Computed values

According to WC, Rb2TlInO4 (P2/m) (+1% biaxial strain in the (010) plane) has a computed energy band gap of 1.17 eV. At the DFT-PBEsol level, Ti2V2Ru (R-3m) (remark: without LO-TO splitting) shows a top zone-centre optical mode of 300 cm⁻¹. According to DFT (LDA), Rb₂AuF (R3̄m, no. 166) has a harmonic mean of the directional hole effective masses of 1.619 m_0. According to DFT-r2SCAN, scheelite LuNbO4 (I41/a) has a formation enthalpy of -3.43 eV atom⁻¹. At the DFT-r2SCAN level, Ni₃In₂Bi (P6/mmm, no. 191) shows a mean density of states in a window of roughly ±0.2 eV centred on E_F of 0.657 states/eV per atom. According to DFT-r2SCAN, FeNi₂Cu (P4/mmm, no. 123) has a D_calc of 8.888 g/cm^3, a mean nearest-neighbor separation of 2.486 angstrom, an a-axis length of 2.524 angstrom, a c-axis lattice parameter of 6.941 angstrom and an avg. NN distance at the Ni site (12 neighbors) of 2.501 angstrom. At the DFT-PBEsol level, RbAuSe (Cmcm, no. 63) shows a conduction-band effective mass of 0.36 m_0. According to vdW-DF3-opt1, AgCd₂AlS₄ (I4̄2m, no. 121) (remark: doubtful) has a harmonic mean of the directional hole effective masses of 0.653 m_0. According to DFT-PBEsol, MgBeZn₂Te₄ (R3m, no. 160) (remark: without LO-TO splitting) has a top zone-centre optical mode of 468 cm⁻¹. According to HISS, SrPdAl3 (I4mm) (+2.25% shear strain between [001] and [110]) has a lowest q = 0 optical phonon frequency ν_opt (minus sign if imaginary) of 107.1 cm⁻¹. At the DFT-HSE06 level, TaNbMoPd (F4̄3m, no. 216) (remark: doubtful: it includes the strain energy of another functional's geometry) shows a formation enthalpy of -0.12 eV atom⁻¹. According to DFT (LDA), SnPbGe₂Te₆ (P312, no. 149) (under biaxial strain of +1% in the (0001) plane) has an atomic volume of 30.7 Å³/atom.